Calculated properties

When Bi1 Cr1 O3 (Pm3̄m) (on the lattice of TiBiO3) is calculated with HSE, the net magnetic moment μ is 0.60 Bohr magnetons per atom. Measurements on unstrained Bi1 Cr1 O3 (C2/c) find a saturation moment per atom of 0.01 μB (in a saturating field, approximate weak net moment of antiferromagnet, below 120 K).

When Co1 Ga2 Ir1 (P4/mmm) is calculated with rSCAN, the net magnetic moment μ is 0.15 Bohr magnetons per atom.

When S10 Sn4 V1 (P3̄m1) is calculated with BEEF-vdW, the net magnetic moment μ is 0.07 Bohr magnetons per atom.

When Ag2 Cu9 Eu1 (P6₃/mmc) is calculated with PBE+U, the net magnetic moment μ is 0.59 Bohr magnetons per atom.

When Au2 U1 (Cmcm) is calculated with HSE, the net magnetic moment μ is 1.09 Bohr magnetons per atom.

When Co3CuAl4 (P3m1) is calculated with v2-sregTM, the net magnetic moment μ is 0.54 Bohr magnetons per atom.

We ran r2SCAN+rVV10 on manganese ditelluride (MnTe₂) (R3̄m) and found that its net magnetic moment μ is 1.05 Bohr magnetons per atom.

When Co4 Ge1 Pt1 Si4 V2 (I4mm) (at 7.5 GPa) is calculated with SOGGA, the net magnetic moment μ is 0.18 Bohr magnetons per atom.